Simulation summary

Q: What does DFT (r2SCAN) give for In2AsSe (space group #166)?
A: The ρλ product along the least favorable axis is 20.8 ×10⁻¹⁶ Ω m².

Task: estimate the DFT (r2SCAN) result for Hf2TiAl intermetallic (space group #123).
Answer: ρλ product along the least favorable axis 18.5 ×10⁻¹⁶ Ω m²

Task: estimate the DFT (r2SCAN) result for Ni2RhZn2 (space group C2/m).
Answer: ρλ product along the least favorable axis 13.9 ×10⁻¹⁶ Ω m²

Q: What does r²SCAN+rVV10 give for Y4SiBiSe2 (space group P2/m)?
A: The ρλ product along the least favorable axis is 29.7 ×10⁻¹⁶ Ω m².

Task: estimate the DFT (r2SCAN) result for Y6Rh5Cu intermetallic (space group #65).
Answer: ρλ product along the least favorable axis 16.7 ×10⁻¹⁶ Ω m²

Q: What does DFT (r2SCAN) give for Hf3PtN (hafnium platinum nitride) (space group #63)?
A: The ρλ product along the least favorable axis is 22.5 ×10⁻¹⁶ Ω m².

Q: What does DFT (r2SCAN) give for Sc3Zr2S8 (scandium zirconium sulfide) (space group #12)?
A: The ρλ product along the least favorable axis is 161 ×10⁻¹⁶ Ω m².

Task: estimate the DFT (r2SCAN) result for Zr2V3Si (zirconium vanadium silicide) (space group #194).
Answer: ρλ product along the least favorable axis 27.7 ×10⁻¹⁶ Ω m² and transport spin polarization Pt 14 %

Q: What does DFT (r2SCAN) give for Y2Ir4CuSi3 (yttrium iridium copper silicide) (space group #115)?
A: The ρλ product along the least favorable axis is 35.8 ×10⁻¹⁶ Ω m².

Task: estimate the DFT (r2SCAN) result for CaCu2Ge2 (calcium copper germanide) (space group #129).
Answer: ρλ product along the least favorable axis 15.0 ×10⁻¹⁶ Ω m²

Q: What does DFT (r2SCAN) give for Y4CoRu intermetallic (space group #15)?
A: The ρλ product along the least favorable axis is 41.1 ×10⁻¹⁶ Ω m² and the transport spin polarization Pt is -19 %.

Q: What does DFT (r2SCAN) give for NiAu2Sn2 intermetallic (space group #141)?
A: The ρλ product along the least favorable axis is 14.7 ×10⁻¹⁶ Ω m².

Task: estimate the DFT (r2SCAN) result for SrCa4Pd2 intermetallic (space group #11).
Answer: ρλ product along the least favorable axis 35.8 ×10⁻¹⁶ Ω m²

Q: What does DFT (r2SCAN) give for MgPdZn6 intermetallic (space group #12)?
A: The ρλ product along the least favorable axis is 17.0 ×10⁻¹⁶ Ω m².

Task: estimate the DFT (r2SCAN) result for Nb2Co4Zn3 intermetallic (space group #12).
Answer: ρλ product along the least favorable axis 54.4 ×10⁻¹⁶ Ω m²

Q: What does DFT (r2SCAN) give for Na2AgPbF6 (sodium silver lead fluoride) (space group #146)?
A: The ρλ product along the least favorable axis is 44.0 ×10⁻¹⁶ Ω m².